Ni2Al3 (#139) was studied in TM, where its density of states within about 0.2 eV of the Fermi energy equals 0.266 states/eV per atom.
Within rSCAN, Sr2MgRhO6 (#148) (remark: doubtful: a missing or small moment may come from starting with too little spin, or none) is found to have a density of states within about 0.2 eV of the Fermi energy of 0.745 states/eV per atom.